First-principles data

Al3InP4 (P-43m) by HSE06@PBE → calculated band gap 2.40 eV
Al2Ti, (010) slab, about 12 Å thick, with Ru for the outermost Al by PBEsol → mean distance to the nearest neighbour 2.684 Å, height between the outermost atoms 10.14 Å, distance from a replaced site to the nearest atom of the rest of the film 2.601 Å